Computed values

Within HSE06 hybrid DFT, Se4TeO [C2, monoclinic] is found to have a calculated band gap of 1.2 eV. Within rev-vdW-DF2, a (110) slab of CsCl-type LuCd (10.2 Å thick film) is found to have a density of states within about 0.2 eV of the Fermi level of 1.212 states/eV per atom. Within GGA-PBEsol, Li3CeSb2 [P-3m1, trigonal] (remark: doubtful: the moment doesn't fit the electron count, so bands are partly filled on this k-mesh) is found to have a largest spin moment on one atom of 0.874 μB. CoNiCu3 [Cm] was studied in N12, where its calculated band gap equals 0.0 eV. The point defect Pd_{Pt} in SrPt2GaAl [I-4m2, tetragonal] (site fraction 1/10) was studied in HISS, where its density of states within about 0.4 eV of the Fermi level equals 0.365 states/eV per atom. Within MS-PBEl, the point defect Ca_{Pt} in platinum ditelluride [P-3m1, trigonal] (site fraction 1/18) (remark: doubtful: it includes the strain energy of another functional's geometry) is found to have a substitution energy of -0.4 eV. Within GGA-PBEsol, a (100) slab of KNaNbOF5 [P4/nmm, tetragonal] (8.9 Å thick film) is found to have an ionization potential of 7.9 eV. The point defect Eu_{La} (site 1 of 2) in cubic lanthanum oxide (site fraction 1/16) was studied in HSE06 hybrid DFT (remark: doubtful: it includes the strain energy of another functional's geometry), where its substitution energy equals 1.3 eV. Within r2SCAN meta-GGA, a (010) thin film of Pt5In (parent-cubic {110} orientation, thickness of about 8 Å, with replacement of the outermost platinum by palladium) is found to have a density of states within about 0.2 eV of the Fermi level of 1.144 states/eV per atom. As measured, undoped MgBi2O6 (P42/mnm) has an optical gap of 1.61 eV (diffuse reflectance). Within HSE06 hybrid DFT, the point defect Au_{Bi} in MgBi2O6 [P42/mnm, tetragonal] (site fraction 1/8) is found to have a calculated widest gap near the Fermi level of 1.496 eV and a calculated gap between filled and empty levels of 1.496 eV. A (100) slab of InAl4PSb4 [I-4, tetragonal] (9.6 Å thick film) was studied in GGA-PBEsol, where its ionization potential equals 5.0 eV. Within r2SCAN+SOC, a (010) slab of InPd4Sb3 [Imm2, orthorhombic] (5.6 Å thick film) is found to have a work function of 4.8 eV. Within HSE06 hybrid DFT, the (010) surface of LaAuZn2Si [Imm2] (12.7 Å film) is found to have a calculated band gap of 0.0 eV. Within MS1, ordered Ta0.75Nb0.25S2 [Immm, orthorhombic] (remark: doubtful: it includes the strain energy of another functional's geometry) is found to have an energy of mixing from NbS2 and TaS2 in the P42/mnm structure of -2.696 meV/atom. Within GGA-PBEsol, KNa2P [Pmmn, orthorhombic] is found to have a bulk modulus of 17 GPa. A (100) slab of Zr2Ti3Ge4 [P21/c, monoclinic] (13.0 Å thick film) was studied in HSE06 hybrid DFT, where its calculated band gap equals 0.0 eV. The neutral point defect V_{Nb} (next to 4 C and 2 N) in TiNb3C2N2 [I4/mmm, tetragonal] (32-atom simulation cell, with respect to the elemental phases) was studied in r2SCAN meta-GGA, where its defect formation energy equals 3.3 eV. A (001) slab of NbNiB2 [Pnma, orthorhombic] (12.2 Å thick film) was studied in vdW-DF3-opt2 (remark: doubtful: it includes the strain energy of another functional's geometry), where its surface energy equals 3.3 J/m². Within HSE06 hybrid DFT, a (11-20) slab of SrNi2Ge [R-3m, rhombohedral] (8.2 Å thick film) is found to have a calculated band gap of 0.0 eV. A (010) slab of MgCd2Se3 [Imm2, orthorhombic] (19.2 Å thick film) was studied in HSEsol, where its ionization potential equals 6.6 eV. Within PET-OMat-S (machine-learned potential), the neutral point defect V_{Sn} (next to 2 Ge and 2 Si) in ordered Sn0.125Ge0.75Si0.125 [Cm, monoclinic] (32-atom simulation cell, with respect to the elemental phases) is found to have a defect formation energy of 2.7 eV. CdMg2Zn2O5 [C2, monoclinic] was studied in r2SCAN meta-GGA, where its volume equals 13 Å³ per atom. MgSc3Zn [Cmcm, orthorhombic] was studied in PET-OMat-S (machine-learned potential) (remark: without LO-TO splitting), where its top optical phonon equals 269 cm⁻¹. Within GGA-PBEsol, a (100) slab of Cd2OSe [Pnma, orthorhombic] (9.0 Å thick film) is found to have a surface energy of 0.4 J/m².